According to HSEsol, CaMnIn4S8 (No. 160) (remark: not the ground state) has a density of states within about 0.4 eV of the Fermi energy of 0.017 states/eV per atom and a largest local magnetic moment (spin contribution) of 4.517 μB.
At the HISS level, a Br substitutional on S in AgSO4 (No. 2) (substitution level 1/6) shows a density of states within about 0.4 eV of the Fermi energy of 0.281 states/eV per atom.
According to DFT (PBEsol), MgHfRhGa (No. 216) has a density of states within about 0.4 eV of the Fermi energy of 0.442 states/eV per atom.
According to hybrid DFT (HSE06), a neutral La-on-Ba antisite in BaCa2LaNi (P4/mmm) (30-atom cell) has a density of states within about 0.4 eV of the Fermi energy of 0.722 states/eV per atom.
According to WC, Cu substituting for Mn (7-fold site) in LaMn3Ge2 (P63/mmc) (16.7% Cu) (remark: doubtful: the result may owe much to the strain of another method's geometry) has a density of states within about 0.4 eV of the Fermi energy of 0.907 states/eV per atom, a spin polarization near the Fermi level of -26.20 % and a net magnetic moment of the simulation cell (spin only) of 13.04 μB.
At the HSEsol level, a neutral vacant La site in LaRhSi2 (No. 11) (supercell size: 32 atoms) shows a density of states within about 0.4 eV of the Fermi energy of 0.332 states/eV per atom.
At the DFT (PBEsol) level, a Fe substitutional on Mn (site 1 of 3) in Li7Mn5O12 (No. 10) (substitution level 1/10) (remark: doubtful: the run may have ended in a false, metastable or unconverged electronic or spin state) shows a density of states within about 0.4 eV of the Fermi energy of 0.267 states/eV per atom, a spin polarization near the Fermi level of -92.11 %, a net magnetic moment of the simulation cell (spin only) of 27 μB and a largest local magnetic moment (spin contribution) of 3.538 μB.
According to DFT (PBEsol), a neutral N interstitial defect in Ti3Mo2Al (No. 123) (supercell size: 24 atoms) has a density of states within about 0.4 eV of the Fermi energy of 0.910 states/eV per atom.
At the hybrid DFT (HSE06) level, a Hg substitutional on In (9-fold site) in Y3PtIn5 (No. 157) (substitution level 1/15) shows a density of states within about 0.4 eV of the Fermi energy of 0.245 states/eV per atom.
According to DFT (PBEsol), YNi4B (P6/mmm) has a density of states within about 0.4 eV of the Fermi energy of 0.579 states/eV per atom.
According to rev-vdW-DF2, CoNi3B4 (No. 6) has a density of states within about 0.4 eV of the Fermi energy of 0.474 states/eV per atom.
According to DFT (r2SCAN), a Cd substitutional on Cu in CuInGe2O6 (No. 146) (substitution level 1/4) has a density of states within about 0.4 eV of the Fermi energy of 0.060 states/eV per atom.
At the DFT (r2SCAN) level, a W substitutional on Hf (site 3 of 3) in Hf6VCN6 (No. 139) (8.33% W-doped) shows a density of states within about 0.4 eV of the Fermi energy of 0.385 states/eV per atom.
At the r²SCAN+D3(BJ) level, Sc5ZrAu4 (No. 123) shows a density of states within about 0.4 eV of the Fermi energy of 0.838 states/eV per atom.
According to hybrid DFT (HSE06), an In substitutional on Sb (next to 1 Au, 2 Pd and 1 Sb) in Pd3AuSb8 (No. 148) (substitution level 1/16) has a density of states within about 0.4 eV of the Fermi energy of 0.289 states/eV per atom.
At the r²SCAN+SOC level, YScAsSe (No. 160) shows a density of states within about 0.4 eV of the Fermi energy of 0.458 states/eV per atom.